Computed values

Q: What does PBEsol give for Mg5SeTe4 in R3m?
A: The mean electron effective mass is 0.20 m_e.

Task: estimate the PBE result for TiZrBa2O6 in Fm-3m.
Answer: mean electron effective mass 0.60 m_e

Task: estimate the LDA result for Cd4PbS4Se in I-4m2 (+1.5% biaxial strain in the (100) plane).
Answer: mean electron effective mass 0.19 m_e

Task: estimate the r2SCAN result for Cs4SnPb3Br12 in Im-3m.
Answer: mean electron effective mass 0.21 m_e

Task: estimate the LDA result for ScSi2VO8 in I-4m2.
Answer: mean electron effective mass 2.18 m_e

Task: estimate the LDA result for Cd6ZnS7 in I-4m2.
Answer: mean electron effective mass 0.11 m_e

Task: estimate the PBE result for GaSc4B2N7 in Cm (remark: doubtful).
Answer: mean electron effective mass 0.93 m_e

Task: estimate the PBE result for Al2BiLaO6 in R32.
Answer: mean electron effective mass 0.33 m_e

Q: What does BLYP give for SiO2 in Fddd (+0.5% biaxial strain in the (001) plane)?
A: The mean electron effective mass is 0.66 m_e.
Measurements on SiO2 (amorphous) find an electron mass of 0.5 m_e (film, tunnelling effective mass, thermally grown thin oxide, Fowler-Nordheim tunnelling).

Q: What does LAK give for Al2GaYN4 in C2/m (-1% uniaxial strain along [100]) (remark: doubtful: it relaxed to a cell whose proportions differ from the given one's by over 8%)?
A: The mean electron effective mass is 0.28 m_e.

Q: What does PBEsol give for HfZr2TiO8 in I-42m (+1.5% uniaxial strain along [110]) (remark: doubtful)?
A: The mean electron effective mass is 2.86 m_e.

Q: What does PBE+D3(BJ) give for GeSn3S5Se3 in Pm (+1.6% biaxial strain in the (001) plane) (remark: doubtful)?
A: The mean electron effective mass is 0.17 m_e.

Task: estimate the LDA result for VTaO5 in Pmn21 (remark: doubtful).
Answer: mean electron effective mass 2.44 m_e

Task: estimate the r2SCAN result for AlBiO3 in R3m.
Answer: mean electron effective mass 0.32 m_e

Q: What does r2SCAN give for GaBP2 in P-4m2?
A: The mean electron effective mass is 0.26 m_e.

Q: What does r2SCAN give for LuYLa2O6 in Pm (remark: doubtful)?
A: The mean electron effective mass is 1.19 m_e.